Crystal  Case  Theory  Remark  Result
hydroxylated α-Al2O3(0001), with 15.3 bridging OH per nm²  C atom (in C12H27HfO3; bonded to 3 H and C; one of 9 alike) of the adsorbed product of the step O-H* + Hf(OtBu)4 → O-Hf(OtBu)3* + tBuOH, coverage 0.73 per nm²  HSE06 ΔSCF on r²SCAN+rVV10 geometries  its lab check passed, but had no case like this; the product may have lower forms  core-level C 1s binding energy (from the vacuum level of the adsorbate-free surface, calibrated to one measured line) 288.71 eV
β-Si3N4(0001) with 6.0 NH2 and 6.0 NH per nm²  C atom (in C10H14IrO4; bonded to 3 H and C; one of 4 alike) of the adsorbed product of the step N-H* + Ir(acac)3 → N-Ir(acac)2* + Hacac, coverage 0.67 per nm²  r²SCAN ΔSCF on r²SCAN+rVV10 geometries  its lab check passed, but had no case like this; the product may have lower forms  core-level C 1s binding energy (from the vacuum level of the adsorbate-free surface, calibrated to one measured line) 289.86 eV
H–Si(100)(2×1) with one Si–H bond per dimer atom  C atom (in C3H7O; bonded to H, O and 2 C) of reacted acetone (turned into C3H7O (with H from the slab, on Si)), at a coverage of 0.85/nm²  HSE06 ΔSCF on r²SCAN+rVV10 geometries  other products may be lower  core-level C 1s binding energy (from the vacuum level of the adsorbate-free surface, calibrated to one measured line) 290.99 eV
0.25 ML O(hcp)/Ru(0001)-(2×2)  C atom (bonded to 3 H and Pt, and to Ru of the surface) of intact adsorbed Pt(MeCp)Me3, at a coverage of 0.99/nm²  PBEsol ΔSCF on r²SCAN+rVV10 geometries  its lab check passed, but had no case like this; partly dissociated, with a bond stretched by over 18%  core-level C 1s binding energy (from the Fermi level, calibrated to one measured line) 283.79 eV
Mo(110) with one threefold-site O atom per two top-layer Mo atoms (2×1 periodicity)  C atom (bonded to H, 2 C and Ru; one of 6 alike) of intact adsorbed (benzene)(1,3-cyclohexadiene)ruthenium, at a coverage of 0.89/nm²  PBEsol ΔSCF on r²SCAN+rVV10 geometries  its lab check passed, but had no case like this; partly dissociated, with a bond stretched by over 18%; at best metastable, as a reacted form is lower  core-level C 1s binding energy (from the Fermi level, calibrated to one measured line) 284.35 eV
bare amorphous InGaZnO4  C atom (bonded to 3 H and C; 0.5 Å above the adsorbate-free surface's top heavy atom; one of 3 alike) of intact adsorbed Si(OEt)4, coverage 0.86 per nm²  r²SCAN ΔSCF on r²SCAN+rVV10 geometries  its lab check passed, but had no case like this; one small patch, and a learned potential made the glass; at best metastable, as a reacted form is lower  core-level C 1s binding energy (from the vacuum level of the adsorbate-free surface, calibrated to one measured line) 290.20 eV
amorphous SiO2 bearing 4.1 silicon-bound CH3 groups per square nanometer  C atom (in C2H6In; bonded to 3 H and In; one of 2 alike) of reacted InMe3 (split into C2H6In (on O) and CH3 (on Si)), at a coverage of 0.69/nm²  r²SCAN ΔSCF on r²SCAN+rVV10 geometries  its lab check passed, but had no case like this; one small patch, and a learned potential made the glass; other products may be lower  core-level C 1s binding energy (from the vacuum level of the adsorbate-free surface, calibrated to one measured line) 289.23 eV
hydroxylated monoclinic HfO2(-111) surface (2.3 terminal OH/nm², 2.3 bridging OH/nm²)  C atom (in C9H17HfN2O3; bonded to H, 2 C and Hf; one of 5 alike) of the adsorbed product of the step O-Hf(C5H5)(NMe2)2* + O3 → O-Hf(C5H5)(NMe2)(NMeCH2-OOOH)* (earlier: HfCp(NMe2)3 binds at O-H and loses NMe2 as HNMe2), at a coverage of 0.76/nm²  PBEsol ΔSCF on r²SCAN+rVV10 geometries  its lab check passed, but had no case like this; the product may have lower forms  core-level C 1s binding energy (from the vacuum level of the adsorbate-free surface, calibrated to one measured line) 289.72 eV
clean RuAl(110)  C atom (in C5MoO5; bonded to O and Mo, and to 2 Ru and Al of the surface) of reacted Mo(CO)6 (split into C5MoO5 (on Al and Ru) and CO (on Al and Ru)), at a coverage of 1.00/nm²  r²SCAN ΔSCF on r²SCAN+rVV10 geometries  its lab check passed, but had no case like this; other products may be lower  core-level C 1s binding energy (from the Fermi level, calibrated to one measured line) 285.01 eV
bare (0001)-oriented cobalt surface  C atom (in CH3S; bonded to 3 H and S) of reacted MeSH (split into CH3S (on Co) and H (on Co)), at a coverage of 1.19/nm²  RPBE ΔSCF on r²SCAN+rVV10 geometries  its lab check passed, but had no case like this; other products may be lower  core-level C 1s binding energy (from the Fermi level, calibrated to one measured line) 284.79 eV
Ir(111) with a quarter monolayer of O adsorbed at fcc hollows in a (2×2) pattern  C atom (bonded to 3 H and N; C-N 1.38 Å) of intact adsorbed SiMe3(NMe2), at a coverage of 0.98/nm²  PBEsol ΔSCF on r²SCAN+rVV10 geometries  its lab check passed, but had no case like this; at best metastable, as a reacted form is lower  core-level C 1s binding energy (from the Fermi level, calibrated to one measured line) 284.71 eV
hydroxylated rutile SnO2(110), with 4.7 terminal OH and 4.7 bridging OH per nm²  C atom (in C3H9Si; bonded to 3 H and Si; one of 3 alike) of the adsorbed product of the step O-H* + SiMe3(NMe2) → O-SiMe3* + HNMe2, at a coverage of 0.78/nm²  PBEsol ΔSCF on r²SCAN+rVV10 geometries  its lab check passed, but had no case like this; the product may have lower forms  core-level C 1s binding energy (from the vacuum level of the adsorbate-free surface, calibrated to one measured line) 288.89 eV
gaseous aniline  C atom (bonded to H and 2 C; C-C 1.39 Å; the higher in binding energy of 2 such; one of 2 alike), free gas-phase molecule  r²SCAN ΔSCF on r²SCAN+rVV10 geometries  -  core-level C 1s binding energy (from the vacuum level, calibrated to one measured line) 290.07 eV; core-level C 1s binding-energy shift (relative to C bonded to 4 H in gaseous CH4) -0.77 eV; initial-state part of the C 1s shift (relative to C bonded to 4 H in gaseous CH4) 0.58 eV; final-state (screening) part of the C 1s shift (relative to C bonded to 4 H in gaseous CH4) -1.35 eV
clean C54 TiSi2(001) surface  C atom (bonded to 3 H and C) of intact adsorbed GaEt3, at a coverage of 0.64/nm²  RPBE ΔSCF on r²SCAN+rVV10 geometries  its lab check passed, but had no case like this; the thin slab distorts; the surface is metastable, as it has a lower form; at best metastable, as a reacted form is lower  core-level C 1s binding energy (from the Fermi level, calibrated to one measured line) 285.04 eV
(111)-oriented CoSi2 with a bare surface ending in the atomic planes Si, Co, Si  C atom (bonded to 2 H, N and C; one of 2 alike) of intact adsorbed SiH3(NEt2), at a coverage of 0.91/nm²  PBEsol ΔSCF on r²SCAN+rVV10 geometries  its lab check passed, but had no case like this; at best metastable, as a reacted form is lower  core-level C 1s binding energy (from the Fermi level, calibrated to one measured line) 285.68 eV
adsorbate-free wurtzite-type ZnO(10-10)  C atom (in C9H24HfN3; bonded to 2 H, N and C; one of 3 alike) of the adsorbed product of the step Hf(NEtMe)4 → Hf(NEtMe)3* + NEtMe*, at a coverage of 0.75/nm²  r²SCAN ΔSCF on r²SCAN+rVV10 geometries  its lab check passed, but had no case like this; the product may have lower forms  core-level C 1s binding energy (from the vacuum level of the adsorbate-free surface, calibrated to one measured line) 290.79 eV
bare (110)-oriented tungsten surface  C atom (in CH3; bonded to 3 H, and to 3 W of the surface; one of 2 alike) of reacted InMe3 (split into CH3In (on W) and 2 × CH3 (on W)), at a coverage of 0.88/nm²  PBEsol ΔSCF on r²SCAN+rVV10 geometries  its lab check passed, but had no case like this; other products may be lower  core-level C 1s binding energy (from the Fermi level, calibrated to one measured line) 284.55 eV
bare Pnma-NiSi(010) (shortest cell edge along b)  C atom (in CH3AlCl; bonded to 3 H and Al) of reacted AlMe2Cl (split into CH3AlCl (on Ni and Si) and CH3 (on Si)), at a coverage of 0.89/nm²  RPBE ΔSCF on r²SCAN+rVV10 geometries  its lab check passed, but had no case like this; the thin slab distorts; the surface is metastable, as it has a lower form; other products may be lower  core-level C 1s binding energy (from the Fermi level, calibrated to one measured line) 283.46 eV
bare Rh(111)  C atom (in C8H10O2Ru; bonded to 2 H, C and Ru; one of 2 alike) of the adsorbed product of the step Ru(dmbd)(CO)3 → Ru(dmbd)(CO)2* + CO* (dmbd = 2,3-dimethylbutadiene), coverage 1.01 per nm²  RPBE ΔSCF on r²SCAN+rVV10 geometries  its lab check passed, but had no case like this; the product may have lower forms; a charge-transfer final state, so the main line may lie higher  core-level C 1s binding energy (from the Fermi level, calibrated to one measured line) 283.36 eV
bare Cu(111)  C atom (bonded to 3 H and N) of intact adsorbed MeNH2, coverage 1.14 per nm²  RPBE ΔSCF on r²SCAN+rVV10 geometries  its lab check passed, but had no case like this  core-level C 1s binding energy (from the Fermi level, calibrated to one measured line) 285.99 eV
gaseous propene  C atom (bonded to 2 H and C), free gas-phase molecule  PBEsol ΔSCF on r²SCAN+rVV10 geometries  -  core-level C 1s binding energy (from the vacuum level, calibrated to one measured line) 290.29 eV; core-level C 1s binding-energy shift (relative to C bonded to 4 H in gaseous CH4) -0.55 eV
clean NiAl(110)  C atom (bonded to O and Co, and to Ni of the surface; one of 2 alike) of intact adsorbed CoCp(CO)2, at a coverage of 1.08/nm²  r²SCAN ΔSCF on r²SCAN+rVV10 geometries  its lab check passed, but had no case like this  core-level C 1s binding energy (from the Fermi level, calibrated to one measured line) 285.70 eV
gaseous triethylarsine (AsEt3)  C atom (bonded to 2 H, C and As; one of 3 alike), free gas-phase molecule  r²SCAN ΔSCF on r²SCAN+rVV10 geometries  its lab check passed, but lacked some of these elements  core-level C 1s binding energy (from the vacuum level, calibrated to one measured line) 289.95 eV; core-level C 1s binding-energy shift (relative to C bonded to 4 H in gaseous CH4) -0.89 eV; initial-state part of the C 1s shift (relative to C bonded to 4 H in gaseous CH4) 0.56 eV; final-state (screening) part of the C 1s shift (relative to C bonded to 4 H in gaseous CH4) -1.45 eV
pristine monoclinic ZrO2(-111)  C atom (bonded to 2 C and N) of intact adsorbed aniline, at a coverage of 0.75/nm²  PBEsol ΔSCF on r²SCAN+rVV10 geometries  its lab check passed, but had no case like this  core-level C 1s binding energy (from the vacuum level of the adsorbate-free surface, calibrated to one measured line) 291.25 eV